Computed values

Crystal  Method  Remark  Result
amorphous Ni50Mo32W18  DFT (r2SCAN)  a learned potential made the glass  material density 11.66 g/cm3; mean number of nearest neighbours 12.4; average distance between bonded atoms 2.666 Å; formation energy E$_{f}$ 0.181 eV/atom
silicon boron oxynitride glass (B/(Si+B) = 0.1, N/(N+O) = 0.9)  r2SCAN with HSE06's shift  a learned potential made the glass  calculated E$_{Tauc}$ 4.54 eV; real part of the refractive index at 633 nm 1.978
Ga$_{0.12}$Ge$_{0.26}$As$_{0.31}$Se$_{0.31}$ glass  r2SCAN+rVV10  a learned potential made the glass  material density 4.816 g/cm3; Young's modulus 36.4 GPa; mean number of nearest neighbours 3.18; average distance between bonded atoms 2.462 Å; formation energy E$_{f}$ -0.140 eV/atom
amorphous zinc indium tin tungsten oxide (Zn0.45In0.21Sn0.18W0.16O1.605)  r2SCAN with HSE06's shift  a learned potential made the glass  calculated E$_{Tauc}$ 3.22 eV; real part of the refractive index at 633 nm 2.081